{"formula": "unpassivated a-Al2O3 slab without adsorbates", "case": "reaction Ru(EtCp)2 → Ru(EtCp)* + EtCp* (Ru(EtCp)2 = bis(ethylcyclopentadienyl)ruthenium) at a full inhibitor layer of aniline (bound by aniline → C6H6N* + H*; 2.7 per nm²), less one molecule per cell,, lateral cell area 1.11 nm², under 10 Pa of gas", "xc": "transition-state theory on ωB97M-V//r²SCAN+rVV10", "remark": "not checked against measurements; an unconfirmed saddle; crowded by its periodic images; one patch of a glass that a learned potential made; with estimated vibrations", "base-10 logarithm of the unimolecular rate constant from the adsorbed state in s⁻¹ at 250 °C": -28.2}
{"formula": "amorphous Ta2O5 with 4.7 OH per 100 Å² of surface", "case": "MoCl5 adsorbed on a full inhibitor layer of trimethoxy(propyl)silane (bound by Si(nPr)(OMe)3 + H* → SiC5H13O2* + CH4O; 1.6 per nm²), A = 1.27 nm² per cell", "xc": "transition-state theory on optB88-vdW//r²SCAN+rVV10", "remark": "not checked against measurements; one patch of a glass that a learned potential made; the slab has a lower form; with estimated vibrations", "Arrhenius parameter E_a of molecular desorption at 400 °C [eV]": 1.26, "decadic logarithm of the molecular desorption rate constant in s⁻¹ at 250 °C": 5.4, "decadic logarithm of the molecular desorption rate constant in s⁻¹ at 400 °C": 8.2, "decadic logarithm of the molecular desorption rate constant in s⁻¹ at 550 °C": 9.9}
{"formula": "clean TiN(100)", "case": "reaction C4H12NSi* → CH3* + C3H9NSi* at a full inhibitor layer of bis(dimethylamino)dimethylsilane (bound by SiMe2(NMe2)2 → SiC4H12N* + C2H6N*; 1.1 per nm²), A = 1.78 nm² per cell", "xc": "transition-state theory on rev-vdW-DF2//r²SCAN+rVV10", "remark": "r2SCAN+rVV10 missed its lab check on layers' densities and losses; with estimated vibrations", "Arrhenius activation energy of the forward reaction at 250 °C [eV]": 1.71, "lg(k_forward/s⁻¹) at 250 °C": -3.5, "log₁₀ of the forward reaction rate per surface site (s⁻¹) at 250 °C, back reaction ignored": -3.5}
{"formula": "ZnO(0001) (wurtzite, hydroxylated, bridging OH 5.6/nm²)", "case": "reaction MoCl5 → MoCl4* + Cl* at a full inhibitor layer of aniline (bound by aniline + OH* → C6H6N* + H2O; 4.9 per nm²), less one molecule per cell,, lateral cell area 1.44 nm², under 10 Pa of gas", "xc": "transition-state theory on rev-vdW-DF2//r²SCAN+rVV10", "remark": "not checked against measurements; from a constrained structure, not a true saddle; in the adsorbed product the ligand only bridges to the surface; other bonds change too; the inhibitors move aside, over an unknown barrier; the polar slab has an unscreened field; the top may be a constrained point on the way into the layer; the top of the way in, as none of the reaction's own was located; with estimated vibrations", "log10 of the rate constant of the reverse reaction in s⁻¹ at 400 °C": 10.0}
{"formula": "amorphous MoO3 surface bearing 4.1 OH groups per square nanometer, a model of the native oxide on Mo metal", "case": "reaction O-H* + MoCl5 → O-MoCl4* + HCl at a full inhibitor layer of (dimethylamino)trimethylsilane (bound by SiMe3(NMe2) + H* → SiC3H9* + C2H7N; 2.7 per nm²), A = 1.46 nm² per cell", "xc": "HSE06-D3(BJ)//r²SCAN+rVV10", "remark": "not checked against measurements; a surface atom is drawn up, over an unknown barrier; from a constrained structure, not a true saddle; its electronic state is in doubt; may be too low, as electrons probably enter the slab's coarsely sampled conduction band; one patch of a glass that a learned potential made; the true top may be higher", "saddle-point energy relative to the isolated reactants [eV]": -0.43, "barrier height measured from the adsorbed state [eV]": -0.09, "E_TS(inhibited) − E_TS(uninhibited), each at its best site [eV]": -0.31}
{"formula": "clean (0001) surface of ruthenium", "case": "reaction CoCp2 → C10H9Co* + H* (by C-H scission; CoCp2 = bis(cyclopentadienyl)cobalt) at a full inhibitor layer of acetylacetone (enol) (bound by Hacac → C5H7O2* + ½ H2; 2.5 per nm²), less one molecule per cell,, lateral cell area 1.57 nm², under 10 Pa of gas", "xc": "transition-state theory on rev-vdW-DF2//r²SCAN+rVV10", "remark": "not checked against measurements; with estimated vibrations", "Arrhenius activation energy at 250 °C, relative to the adsorbed state [eV]": 0.05, "base-10 logarithm of the unimolecular rate constant from the adsorbed state in s⁻¹ at 250 °C": 11.2, "log10 of the rate constant of the reverse reaction in s⁻¹ at 250 °C": 10.5, "log10 of the reaction probability at 250 °C": 0.0}
{"formula": "clean (0001) surface of cobalt", "case": "Co(CO)3(NO) adsorbed, A = 0.84 nm² per cell", "xc": "optB88-vdW//r²SCAN+rVV10", "remark": "not checked against measurements", "adsorption energy of the intact molecule, negative when bound [eV]": -2.52}
{"formula": "clean (110) surface of tungsten", "case": "HfCl4 adsorbed on a full inhibitor layer of 1-octanethiol (bound by OctSH → C8H17S* + ½ H2; 6.1 per nm²), less one molecule per cell,, A = 1.48 nm² per cell", "xc": "r²SCAN+rVV10", "nearest-neighbor distance from the molecule's Hf to inhibitor H [Å]": 3.14, "height of the precursor's Hf relative to the undisturbed layer's topmost non-H atom [Å]": 1.5, "q_Bader of the adsorbed molecule [e]": -0.05}
{"formula": "Si(100)-(2×1), with one NH2 and one H on each dimer, and every NH2 on the same side of the row", "case": "reaction Si-H* + Ru(dmbd)(CO)3 → Si-Ru(CO)3(dmbd·H)* (Ru(dmbd)(CO)3 = tricarbonyl(2,3-dimethylbutadiene)ruthenium), 1.18 nm² cell, gas at 10 Pa", "xc": "transition-state theory on r²SCAN+rVV10", "remark": "this method missed its lab check on sticking probabilities; the saddle may be that of another motion; with estimated vibrations", "log10 of the first-order pre-exponential factor for reaction of the adsorbed species in s⁻¹ at 250 °C": 12.4, "base-10 logarithm of the unimolecular rate constant from the adsorbed state in s⁻¹ at 250 °C": -2.9}
{"formula": "a-HfO2 with 6.7 F/nm²", "case": "MoCl5 adsorbed on a full inhibitor layer of (dimethylamino)trimethylsilane (bound by SiMe3(NMe2) + F* → C2H6N* + SiC3H9F; 2.5 per nm²), A = 1.19 nm² per cell", "xc": "r²SCAN+rVV10", "remark": "one patch of a glass that a learned potential made; the slab has a lower form", "d(Cl_ads–Hf_surf), shortest [Å]": 3.29, "height of the precursor's Mo relative to the undisturbed layer's topmost non-H atom [Å]": 1.0, "q_Bader of the adsorbed molecule [e]": -0.03}
{"formula": "clean (111) surface of copper", "case": "reaction Mn(EtCp)2 → Mn(EtCp)* + EtCp* (Mn(EtCp)2 = bis(ethylcyclopentadienyl)manganese), A = 0.88 nm² per cell", "xc": "r²SCAN+rVV10", "remark": "crowded by its periodic images", "q_B(reacting Mn, TS) from Bader charge analysis [e]": 1.09}
{"formula": "amorphous SiO2 with 4.1 OH per 100 Å² of surface", "case": "reaction O-[C3H9Si]* + GaCl3 → O-GaCl2* + [C3H9Si]Cl at a full inhibitor layer of (dimethylamino)trimethylsilane (bound by SiMe3(NMe2) + H* → SiC3H9* + C2H7N; 2.8 per nm²), lateral cell area 1.45 nm², under 10 Pa of gas", "xc": "transition-state theory on rev-vdW-DF2//r²SCAN+rVV10", "remark": "not checked against measurements; one patch of a glass that a learned potential made; the slab has a lower form; with estimated vibrations", "base-10 logarithm of the unimolecular rate constant from the adsorbed state in s⁻¹ at 250 °C": -2.5}